Relaxed structures from a DFT study of interstitial Mn at the Frank partial of interstitial type in Si (Fd-3m)

They can include metastable forms and reference structures, such as a clean host or a free molecule. Learned potentials proposed many of the starting structures, and made any amorphous part.

The defect in the dipole's cell (MnSi624, charge +1, net moment 4 μB), relaxed in r2SCAN:
625
Lattice="20.0514 -20.3168 -0.0005 20.2121 20.3168 -0.0013 0 0 15.3992" pbc="T T T"
Si 25.362 -12.398 0.019
Si 18.656 -9.755 0.015
Si 14.132 -9.142 0.001
Si 20.902 -9.015 0.037
Si 14.137 -6.756 0.041
Si 25.571 6.781 0.042
Si 18.799 9.021 0.039
Si 25.585 9.178 0.001
Si 21.048 9.768 0.017
Si 14.333 12.402 0.021
Si 25.374 -10.056 0.057
Si 27.659 -9.529 0.101
Si 27.651 -7.149 0.117
Si 20.915 -6.667 0.077
Si 29.915 -6.568 0.128
Si 23.191 -5.991 0.098
Si 16.371 -5.892 0.066
Si 23.219 -3.622 0.137
Si 16.377 -3.514 0.117
Si 11.795 -2.807 0.119
Si 18.654 -2.739 0.127
Si 21.024 2.743 0.123
Si 27.78 2.677 0.095
Si 23.302 3.519 0.11
Si 16.451 3.605 0.139
Si 23.334 5.902 0.068
Si 16.496 5.981 0.099
Si 9.78 6.558 0.131
Si 18.776 6.669 0.078
Si 12.044 7.141 0.119
Si 12.039 9.522 0.102
Si 14.322 10.057 0.059
Si 29.929 -4.173 0.171
Si 25.502 -2.936 0.163
Si 18.7 -0.368 0.19
Si 20.973 0.371 0.189
Si 14.165 2.895 0.167
Si 9.76 4.162 0.176
Si 25.458 -0.531 0.273
Si 14.17 0.475 0.279
Si 11.91 -0.293 0.425
Si 27.704 0.198 0.424
Si 8.295 -1.338 1.47
Si 31.226 1.384 1.461
Si 6.007 -1.137 1.596
Si 33.57 1.216 1.626
Si 35.805 -1.91 1.74
Si 33.686 -1.063 1.664
Si 5.948 1.124 1.655
Si 3.837 1.953 1.739
Si 37.802 1.983 1.734
Si 22.081 18.347 1.731
Si 19.737 -19.147 1.751
Si 17.576 -15.992 1.834
Si 6.382 -4.767 1.839
Si 8.5 -3.633 1.839
Si 31.462 3.767 1.781
Si 33.512 4.887 1.826
Si 22.126 16.005 1.834
Si 19.934 19.159 1.75
Si 24.123 -16.065 1.869
Si 19.77 -15.203 1.854
Si 26.446 -13.256 1.944
Si 13.128 -13.124 1.86
Si 19.762 -12.872 1.897
Si 15.312 -12.194 1.884
Si 21.995 -12.149 1.919
Si 15.293 -9.843 1.923
Si 10.814 -9.558 1.889
Si 17.518 -9.005 1.945
Si 10.854 -7.182 1.885
Si 33.32 -4.728 1.897
Si 35.607 -4.22 1.868
Si 6.366 4.736 1.897
Si 28.855 7.227 1.882
Si 22.197 9.027 1.945
Si 28.887 9.607 1.886
Si 24.425 9.885 1.922
Si 17.702 12.157 1.919
Si 24.431 12.243 1.885
Si 19.937 12.883 1.896
Si 26.612 13.224 1.864
Si 13.247 13.261 1.945
Si 19.931 15.215 1.853
Si 28.742 -10.446 2.031
Si 22.011 -9.815 1.96
Si 24.286 -9.194 1.985
Si 30.998 -7.498 2.04
Si 24.299 -6.833 2.021
Si 17.52 -6.648 1.987
Si 26.58 -6.224 2.046
Si 12.978 -6.022 1.97
Si 19.78 -5.885 2.007
Si 12.963 -3.588 2.034
Si 19.8 -3.524 2.049
Si 15.224 -2.733 2.05
Mn 29.171 3.062 2.026
Si 19.881 3.528 2.049
Si 26.639 3.574 2.041
Si 19.918 5.891 2.006
Si 26.733 6.032 1.966
Si 13.11 6.207 2.047
Si 22.182 6.664 1.987
Si 15.389 6.828 2.021
Si 8.697 7.492 2.041
Si 15.41 9.191 1.985
Si 17.684 9.821 1.96
Si 10.956 10.44 2.031
Si 26.605 -3.823 2.081
Si 28.887 -3.189 2.134
Si 22.085 -2.807 2.067
Si 22.096 -0.432 2.124
Si 17.565 0.422 2.124
Si 24.408 2.694 2.05
Si 17.593 2.798 2.067
Si 10.792 3.155 2.136
Si 13.071 3.8 2.083
Si 15.299 -0.339 2.177
Si 24.361 0.301 2.18
Si 28.777 -0.766 2.43
Si 10.873 0.719 2.425
Si 8.821 -0.069 3.333
Si 30.816 0.08 3.342
Si 5.03 -1.928 3.543
Si 32.507 -1.576 3.584
Si 2.875 -1.161 3.646
Si 36.785 1.177 3.642
Si 7.148 1.595 3.574
Si 34.626 1.958 3.556
Si 20.752 -18.344 3.68
Si 36.829 -1.136 3.662
Si 2.838 1.152 3.663
Si 18.916 18.356 3.677
Si 20.84 -16.003 3.775
Si 23.056 -15.266 3.797
Si 16.512 -15.215 3.778
Si 23.083 -12.953 3.841
Si 16.449 -12.895 3.813
Si 18.659 -12.095 3.828
Si 11.983 -10.174 3.816
Si 9.706 -6.534 3.802
Si 5.178 -4.217 3.755
Si 9.724 -4.144 3.787
Si 32.236 -3.869 3.817
Si 7.447 3.878 3.819
Si 34.564 4.248 3.789
Si 30.173 4.337 3.773
Si 30.074 6.678 3.786
Si 32.188 7.798 3.798
Si 25.586 9.175 3.847
Si 27.742 10.254 3.814
Si 21.05 12.109 3.824
Si 27.785 12.619 3.794
Si 23.262 12.917 3.806
Si 16.61 12.967 3.838
Si 23.223 15.239 3.764
Si 16.633 15.285 3.792
Si 18.852 16.013 3.772
Si 25.362 -12.398 3.87
Si 25.374 -10.056 3.908
Si 18.653 -9.757 3.869
Si 14.14 -9.132 3.854
Si 20.899 -9.017 3.89
Si 14.141 -6.749 3.893
Si 20.912 -6.67 3.929
Si 16.374 -5.888 3.918
Si 23.335 5.901 3.912
Si 16.496 5.98 3.949
Si 18.776 6.669 3.928
Si 25.572 6.777 3.885
Si 18.799 9.021 3.888
Si 21.048 9.768 3.866
Si 14.322 10.057 3.908
Si 14.333 12.402 3.87
Si 27.659 -9.529 3.953
Si 27.651 -7.149 3.969
Si 29.916 -6.57 3.982
Si 23.188 -5.996 3.95
Si 29.928 -4.176 4.029
Si 23.215 -3.627 3.99
Si 16.379 -3.511 3.969
Si 25.495 -2.944 4.018
Si 11.795 -2.808 3.97
Si 18.655 -2.738 3.979
Si 18.7 -0.367 4.043
Si 20.974 0.371 4.045
Si 27.816 2.632 3.98
Si 21.026 2.743 3.981
Si 14.164 2.895 4.017
Si 23.304 3.519 3.976
Si 16.451 3.605 3.99
Si 9.759 4.162 4.026
Si 9.78 6.558 3.981
Si 12.043 7.141 3.969
Si 12.039 9.522 3.952
Si 25.457 -0.545 4.136
Si 14.17 0.474 4.13
Si 11.909 -0.293 4.275
Si 27.7 0.179 4.296
Si 8.294 -1.338 5.321
Si 31.357 1.36 5.318
Si 6.006 -1.137 5.447
Si 33.718 -1.103 5.508
Si 5.947 1.124 5.505
Si 33.651 1.161 5.458
Si 19.734 -19.148 5.598
Si 35.829 -1.938 5.587
Si 3.837 1.953 5.589
Si 37.798 1.984 5.58
Si 22.079 18.347 5.58
Si 19.931 19.157 5.597
Si 24.122 -16.065 5.719
Si 17.587 -15.992 5.697
Si 19.777 -15.202 5.709
Si 13.101 -13.186 5.725
Si 19.764 -12.872 5.749
Si 15.283 -12.218 5.742
Si 10.815 -9.559 5.741
Si 10.854 -7.182 5.738
Si 6.382 -4.767 5.689
Si 33.324 -4.728 5.745
Si 35.618 -4.24 5.718
Si 8.499 -3.633 5.689
Si 31.211 3.655 5.708
Si 6.366 4.735 5.748
Si 33.325 4.805 5.699
Si 28.867 7.221 5.728
Si 28.895 9.601 5.736
Si 24.432 12.241 5.733
Si 19.938 12.883 5.745
Si 26.612 13.224 5.714
Si 19.931 15.214 5.701
Si 22.126 16.005 5.683
Si 26.446 -13.256 5.794
Si 21.997 -12.147 5.77
Si 15.282 -9.861 5.777
Si 22.013 -9.813 5.812
Si 24.288 -9.191 5.836
Si 17.509 -9.013 5.798
Si 17.518 -6.653 5.839
Si 12.977 -6.022 5.821
Si 26.751 6.035 5.797
Si 22.184 6.663 5.834
Si 22.198 9.026 5.793
Si 15.411 9.191 5.835
Si 17.685 9.822 5.809
Si 24.427 9.881 5.77
Si 17.702 12.159 5.766
Si 13.248 13.261 5.794
Si 28.742 -10.446 5.881
Si 31 -7.5 5.892
Si 24.302 -6.83 5.872
Si 26.583 -6.219 5.899
Si 19.779 -5.884 5.858
Si 26.611 -3.816 5.936
Si 12.963 -3.588 5.886
Si 19.804 -3.521 5.901
Si 22.091 -2.797 5.919
Si 15.223 -2.733 5.901
Si 24.481 2.731 5.893
Si 17.591 2.798 5.919
Si 19.878 3.528 5.901
Si 26.756 3.59 5.874
Si 13.072 3.8 5.933
Si 19.919 5.891 5.855
Si 13.11 6.207 5.897
Si 15.39 6.828 5.871
Si 8.698 7.492 5.891
Si 10.957 10.439 5.881
Si 28.891 -3.181 5.992
Si 22.11 -0.42 5.977
Si 15.298 -0.339 6.028
Si 24.376 0.333 6.03
Si 17.563 0.422 5.976
Si 10.793 3.155 5.985
Si 28.796 -0.756 6.29
Si 10.872 0.719 6.275
Si 8.82 -0.069 7.184
Si 30.843 0.078 7.178
Si 5.028 -1.928 7.393
Si 32.522 -1.582 7.429
Si 7.145 1.594 7.426
Si 34.642 1.948 7.402
Si 20.749 -18.345 7.529
Si 2.872 -1.162 7.496
Si 36.834 -1.14 7.511
Si 2.835 1.151 7.512
Si 36.796 1.174 7.496
Si 18.92 18.354 7.527
Si 20.843 -16.004 7.629
Si 23.058 -15.266 7.649
Si 16.482 -15.22 7.618
Si 5.177 -4.218 7.604
Si 9.723 -4.144 7.638
Si 29.966 4.179 7.642
Si 34.526 4.24 7.61
Si 32.133 7.735 7.647
Si 27.785 12.616 7.642
Si 23.223 15.237 7.613
Si 16.639 15.275 7.645
Si 18.855 16.011 7.623
Si 23.085 -12.953 7.692
Si 16.445 -12.899 7.662
Si 25.363 -12.398 7.72
Si 18.656 -12.095 7.677
Si 11.961 -10.219 7.667
Si 18.655 -9.756 7.719
Si 14.121 -9.156 7.704
Si 20.902 -9.011 7.739
Si 14.133 -6.765 7.742
Si 9.705 -6.534 7.652
Si 32.241 -3.871 7.668
Si 7.449 3.878 7.668
Si 30.002 6.569 7.651
Si 25.582 6.773 7.726
Si 18.8 9.021 7.737
Si 25.589 9.17 7.694
Si 21.05 9.767 7.716
Si 27.744 10.251 7.663
Si 21.05 12.108 7.673
Si 14.334 12.401 7.719
Si 23.263 12.914 7.655
Si 16.613 12.96 7.69
Si 25.375 -10.056 7.759
Si 27.66 -9.529 7.803
Si 27.653 -7.148 7.82
Si 20.921 -6.661 7.779
Si 29.917 -6.569 7.833
Si 23.199 -5.977 7.8
Si 16.367 -5.896 7.768
Si 23.236 -3.602 7.84
Si 16.377 -3.517 7.818
Si 11.794 -2.808 7.82
Si 18.654 -2.739 7.829
Si 21.038 2.746 7.825
Si 27.908 2.809 7.818
Si 23.322 3.522 7.811
Si 16.45 3.605 7.841
Si 23.342 5.904 7.759
Si 16.498 5.981 7.799
Si 9.78 6.557 7.831
Si 18.778 6.67 7.778
Si 12.044 7.14 7.819
Si 12.04 9.521 7.802
Si 14.322 10.057 7.758
Si 29.932 -4.175 7.88
Si 25.523 -2.898 7.867
Si 18.701 -0.368 7.892
Si 20.975 0.374 7.893
Si 14.164 2.895 7.868
Si 9.76 4.161 7.876
Si 25.51 -0.477 7.98
Si 14.169 0.475 7.98
Si 11.909 -0.293 8.125
Si 27.771 0.289 8.129
Si 8.293 -1.338 9.17
Si 31.375 1.354 9.167
Si 6.005 -1.138 9.296
Si 33.663 1.153 9.303
Si 35.836 -1.943 9.438
Si 33.727 -1.11 9.357
Si 5.943 1.124 9.355
Si 3.831 1.952 9.441
Si 37.803 1.982 9.433
Si 22.079 18.346 9.431
Si 19.932 19.157 9.449
Si 19.737 -19.149 9.451
Si 17.57 -15.993 9.536
Si 6.381 -4.769 9.539
Si 8.498 -3.632 9.539
Si 31.198 3.652 9.536
Si 33.314 4.793 9.537
Si 22.127 16.004 9.533
Si 24.128 -16.067 9.568
Si 19.765 -15.203 9.554
Si 26.447 -13.257 9.644
Si 13.091 -13.198 9.566
Si 19.764 -12.872 9.597
Si 15.273 -12.223 9.586
Si 21.997 -12.146 9.619
Si 15.278 -9.867 9.624
Si 10.81 -9.566 9.59
Si 17.506 -9.015 9.646
Si 10.854 -7.188 9.586
Si 33.326 -4.73 9.596
Si 35.62 -4.244 9.568
Si 6.37 4.735 9.597
Si 28.846 7.217 9.584
Si 22.2 9.025 9.643
Si 28.891 9.596 9.588
Si 24.43 9.878 9.619
Si 17.704 12.155 9.618
Si 24.433 12.238 9.583
Si 19.938 12.881 9.595
Si 26.613 13.221 9.564
Si 13.25 13.26 9.644
Si 19.932 15.213 9.552
Si 28.743 -10.447 9.73
Si 22.014 -9.812 9.66
Si 24.289 -9.188 9.685
Si 31.001 -7.501 9.741
Si 24.306 -6.825 9.72
Si 17.518 -6.654 9.687
Si 26.586 -6.211 9.746
Si 12.975 -6.026 9.67
Si 19.78 -5.883 9.707
Si 12.962 -3.59 9.735
Si 19.807 -3.52 9.749
Si 15.222 -2.734 9.749
Si 24.471 2.74 9.746
Si 19.887 3.529 9.747
Si 26.732 3.602 9.727
Si 19.923 5.893 9.705
Si 26.73 6.04 9.664
Si 13.11 6.206 9.747
Si 22.19 6.663 9.683
Si 15.39 6.828 9.721
Si 8.698 7.491 9.741
Si 15.411 9.192 9.685
Si 17.686 9.819 9.66
Si 10.957 10.438 9.731
Si 26.618 -3.804 9.781
Si 28.896 -3.162 9.835
Si 22.094 -2.793 9.767
Si 22.116 -0.416 9.823
Si 17.564 0.422 9.824
Si 17.597 2.799 9.767
Si 10.792 3.155 9.835
Si 13.07 3.8 9.783
Si 15.298 -0.339 9.877
Si 24.382 0.344 9.874
Si 28.807 -0.724 10.125
Si 10.872 0.719 10.124
Si 8.82 -0.068 11.032
Si 30.852 0.078 11.027
Si 5.028 -1.928 11.243
Si 32.528 -1.582 11.279
Si 2.871 -1.162 11.347
Si 36.795 1.173 11.348
Si 7.146 1.595 11.273
Si 34.64 1.946 11.251
Si 20.743 -18.346 11.386
Si 36.832 -1.14 11.363
Si 2.831 1.151 11.367
Si 34.517 4.238 11.45
Si 18.919 18.354 11.38
Si 20.846 -16.004 11.468
Si 23.061 -15.266 11.493
Si 16.476 -15.221 11.464
Si 23.086 -12.953 11.539
Si 16.442 -12.9 11.504
Si 18.654 -12.096 11.524
Si 11.959 -10.221 11.514
Si 9.704 -6.534 11.5
Si 5.177 -4.217 11.454
Si 9.722 -4.145 11.486
Si 32.243 -3.871 11.518
Si 7.448 3.878 11.519
Si 29.97 4.173 11.48
Si 30 6.564 11.497
Si 32.131 7.733 11.49
Si 27.744 10.25 11.515
Si 21.05 12.108 11.524
Si 27.784 12.615 11.494
Si 23.263 12.914 11.504
Si 16.613 12.96 11.541
Si 23.222 15.237 11.464
Si 16.639 15.274 11.496
Si 18.855 16.011 11.473
Si 25.364 -12.397 11.569
Si 25.376 -10.055 11.606
Si 18.654 -9.756 11.566
Si 14.12 -9.157 11.551
Si 20.902 -9.011 11.587
Si 14.133 -6.766 11.59
Si 20.921 -6.661 11.627
Si 23.199 -5.977 11.648
Si 16.367 -5.896 11.615
Si 23.338 5.906 11.617
Si 16.498 5.981 11.649
Si 18.778 6.67 11.627
Si 25.576 6.779 11.59
Si 18.8 9.021 11.588
Si 25.587 9.174 11.552
Si 21.05 9.766 11.565
Si 14.322 10.057 11.608
Si 14.334 12.402 11.57
Si 27.66 -9.528 11.651
Si 27.653 -7.147 11.666
Si 29.917 -6.566 11.678
Si 29.933 -4.17 11.721
Si 23.236 -3.602 11.687
Si 16.377 -3.517 11.666
Si 25.522 -2.898 11.713
Si 11.794 -2.808 11.669
Si 18.654 -2.739 11.676
Si 18.702 -0.367 11.74
Si 20.976 0.374 11.739
Si 21.037 2.746 11.678
Si 27.908 2.812 11.656
Si 14.164 2.895 11.716
Si 23.319 3.524 11.666
Si 16.45 3.605 11.687
Si 9.76 4.161 11.726
Si 9.78 6.557 11.681
Si 12.044 7.14 11.669
Si 12.04 9.521 11.652
Si 25.507 -0.477 11.823
Si 14.169 0.475 11.828
Si 11.909 -0.293 11.974
Si 27.764 0.293 11.969
Si 8.294 -1.338 13.019
Si 31.37 1.349 13.016
Si 6.006 -1.137 13.145
Si 33.722 -1.105 13.212
Si 5.947 1.124 13.204
Si 33.66 1.158 13.156
Si 19.724 -19.149 13.308
Si 35.831 -1.941 13.29
Si 3.836 1.953 13.288
Si 37.785 1.981 13.293
Si 22.078 18.346 13.282
Si 19.929 19.157 13.302
Si 24.123 -16.065 13.418
Si 17.591 -15.993 13.368
Si 19.78 -15.202 13.395
Si 13.096 -13.189 13.407
Si 19.766 -12.872 13.442
Si 15.28 -12.219 13.431
Si 10.814 -9.561 13.437
Si 10.854 -7.184 13.434
Si 6.381 -4.766 13.388
Si 33.325 -4.728 13.447
Si 35.619 -4.242 13.417
Si 8.499 -3.632 13.388
Si 31.199 3.647 13.377
Si 6.366 4.735 13.447
Si 33.315 4.802 13.381
Si 28.862 7.217 13.439
Si 28.895 9.598 13.439
Si 24.431 12.242 13.435
Si 19.938 12.882 13.446
Si 26.611 13.225 13.413
Si 19.931 15.214 13.403
Si 22.126 16.004 13.383
Si 26.446 -13.256 13.493
Si 21.998 -12.146 13.466
Si 15.28 -9.863 13.471
Si 22.014 -9.812 13.508
Si 24.289 -9.19 13.533
Si 17.508 -9.014 13.493
Si 17.517 -6.653 13.536
Si 12.976 -6.024 13.518
Si 26.741 6.05 13.526
Si 22.184 6.663 13.537
Si 22.197 9.026 13.495
Si 15.411 9.192 13.535
Si 17.685 9.822 13.511
Si 24.426 9.883 13.472
Si 17.702 12.159 13.471
Si 13.248 13.261 13.495
Si 28.742 -10.446 13.579
Si 30.999 -7.499 13.588
Si 24.304 -6.828 13.568
Si 26.585 -6.216 13.593
Si 19.779 -5.884 13.555
Si 26.613 -3.812 13.626
Si 12.962 -3.589 13.583
Si 19.804 -3.521 13.597
Si 22.091 -2.797 13.614
Si 15.223 -2.734 13.598
Si 24.471 2.732 13.601
Si 17.591 2.798 13.615
Si 19.878 3.528 13.594
Si 26.737 3.61 13.56
Si 13.072 3.8 13.632
Si 19.919 5.892 13.556
Si 13.111 6.206 13.597
Si 15.39 6.828 13.57
Si 8.698 7.492 13.59
Si 10.957 10.439 13.58
Si 28.893 -3.173 13.678
Si 22.11 -0.42 13.67
Si 15.298 -0.339 13.725
Si 24.375 0.334 13.719
Si 17.563 0.422 13.672
Si 10.793 3.155 13.685
Si 28.786 -0.738 13.962
Si 10.873 0.719 13.974
Si 8.821 -0.069 14.882
Si 30.828 0.068 14.867
Si 5.03 -1.928 15.093
Si 32.514 -1.577 15.129
Si 7.148 1.595 15.123
Si 34.608 1.954 15.119
Si 20.751 -18.344 15.23
Si 2.874 -1.161 15.196
Si 36.828 -1.138 15.215
Si 2.837 1.151 15.213
Si 36.77 1.174 15.213
Si 18.916 18.356 15.233
Si 20.84 -16.003 15.322
Si 23.055 -15.266 15.345
Si 16.524 -15.211 15.296
Si 16.453 -12.892 15.348
Si 9.705 -6.532 15.349
Si 5.178 -4.217 15.304
Si 9.723 -4.144 15.336
Si 30.069 4.25 15.345
Si 34.58 4.252 15.256
Si 32.162 7.771 15.335
Si 27.784 12.62 15.341
Si 23.223 15.239 15.314
Si 18.853 16.013 15.324
Si 23.083 -12.953 15.39
Si 18.662 -12.093 15.371
Si 11.973 -10.193 15.364
Si 32.238 -3.869 15.37
Si 7.448 3.878 15.368
Si 30.044 6.619 15.359
Si 27.742 10.256 15.36
Si 21.05 12.109 15.374
Si 23.262 12.917 15.355
Si 16.61 12.967 15.394
Si 16.634 15.284 15.351
